First-principles data

PET-OMat-S (machine-learned potential) gives orthorhombic Li3RhO4 (space group Cmmm) ((010) in-plane biaxial strain of +2%) a volume of 9.2 Å³ per atom. r²SCAN+D3(BJ) predicts that HfSnPt2Se8 (space group P2/m) (+1.2% uniaxial strain along [100]) has a lowest optical phonon at the zone centre (negative if imaginary) of -58.83 cm⁻¹.